Nb2HfSe6, Sb_Nb in a sheet, 1 in 6
functional: vdW-DF3-opt2
remark: doubtful: it includes the strain energy of another functional's geometry
substitution energy E_sub: 2.2 eV

Al3Ag3Co2(010) surface (Cm), 7.2 Å film
functional: HSE03
remark: doubtful: it includes the strain energy of another functional's geometry
surface energy: 1.3 J m⁻²

Cs2AgAs (Cmcm)
functional: PBEsol
ΔH_f: -0.4 eV/atom

Zn2CdS2Se (P6_3mc)
functional: SevenNet-l3i5 (machine-learned potential)
mean atomic volume: 23 Å^3/atom

Au2Pt(0001) surface (P-3m1), 14.1 Å film
functional: r2SCAN
density of states within about 0.2 eV of the Fermi energy: 0.415 states/eV per atom

SnSrSeTe (Pmm2), Sn_Te×, 32-atom cell, from the pure elements
functional: r2SCAN
remark: doubtful
ΔE_f: 2.8 eV

Ti8CN4 (P-4m2), Hf_Ti (site 4 of 4), 1 in 16
functional: HISS
density of states within about 0.4 eV of the Fermi energy: 0.324 states/eV per atom

Ir2AlGaO8 (Imm2)
functional: TM
density of states within about 0.4 eV of the Fermi energy: 0.347 states/eV per atom

Co2Ir3Mo (P-1)
functional: PBEsol
K_0: 311 GPa

Ag3Rb2FrSb2 (R-3m), Rb_Ag×, 32-atom cell, from the pure elements
functional: r²SCAN+rVV10
ΔE_f: 0.9 eV

AlAgSiTeSe3 (P1)
functional: PBEsol
transverse sound velocity v_t of the polycrystalline aggregate: 1.997 km/s
θ_D from elastic constants: 225.4 K

Ta8Ge5 (R-3m), Sn_Ge (12-fold site), 1 in 10
functional: PET-OMAD-S (machine-learned potential)
substitution energy E_sub: 1.3 eV

Al3Zr2(100) surface (Fdd2), 7.2 Å film
functional: r2SCAN
density of states within about 0.2 eV of the Fermi energy: 0.741 states/eV per atom

tetragonal lead titanate (P4mm), As_Ti, 1 in 8
functional: WC
total magnetization of the cell: 1 Bohr magnetons
maximum site-projected spin moment: 0.265 Bohr magnetons

Ag4TeSe3S2 (Cm)
functional: SG4
density of states within about 0.4 eV of the Fermi energy: 0.382 states/eV per atom
mixing enthalpy with respect to C2/m Ag2Te2S and C2/m Ag2Se2S: -6.271 meV/atom

V9Se8 (P1)
functional: PBEsol
lattice constant a: 6.616 Å
b-axis length: 6.645 Å
cell length c: 6.662 Å
density ρ: 6.592 g/cm^3
avg. NN distance r_NN: 2.451 Å
average distance from Se to its 5 nearest neighbors: 2.488 Å

Au2Nb3 (I4/mmm), Cr_Nb (next to 5 Au and 9 Nb), 1 in 15
functional: HSE06
remark: doubtful
substitution energy E_sub: 0.9 eV

Al5Cu4Rh, (110)-oriented slab, about 9 Å thick ({310} on the underlying cubic axes), with Ni for the outermost Cu
functional: MGGAC
work function φ: 4.4 eV

Au4In3Sb (I4/mmm), neutral Au-on-Sb antisite, 32-atom cell
functional: HSE06
remark: doubtful
density of states within about 0.4 eV of the Fermi energy: 0.329 states/eV per atom

RhKTe2 (P-3m1)
functional: r2SCAN
mean atomic volume: 28 Å^3/atom

TaNb3As2P2 (C2)
functional: SCAN
density of states within about 0.4 eV of the Fermi energy: 0.224 states/eV per atom

BaLaNO (R3m), (11-20) surface, 7.5 Å film
functional: r²SCAN+rVV10
EA: 1.1 eV

Au5La (P6/mmm), Sc_La, 1 in 6
functional: HSE06
density of states within about 0.4 eV of the Fermi energy: 0.419 states/eV per atom

TlO3Cl(11-20) surface (R3m), 6.0 Å film
functional: PBEsol
EA: 2.3 eV

Hf2GeAs3 (P-4m2)
functional: r2SCAN
lattice constant a: 3.690 Å
cell length c: 8.173 Å

IrRu3 (Imm2)
functional: r2SCAN
density of states within about 0.2 eV of the Fermi energy: 0.785 states/eV per atom
mean carrier speed at the Fermi energy: 6.020 10⁵ m/s

SnFr2I4(100) surface (I4/mmm), 6.1 Å film
functional: HSE06
EA: 2.9 eV

CuAu8 (I4/mmm)
functional: MVS
density of states within about 0.4 eV of the Fermi energy: 0.263 states/eV per atom

iron metagermanate clinopyroxene(001) surface, 10.0 Å film
functional: EV93
E_vac − E_VBM: 4.1 eV

La2GaTe (R-3m)
functional: PBEsol
calculated band gap E_g: 0.0 eV

PtTiSe4 (C2/m), freestanding sheet, 3 layers
functional: optB86b-vdW
E_vac − E_VBM: 5.5 eV

ZnAu4Sr2Ge3 (P-4m2), V_Ge× (4-fold site), 30-atom cell
functional: r2SCAN
density of states within about 0.4 eV of the Fermi energy: 0.408 states/eV per atom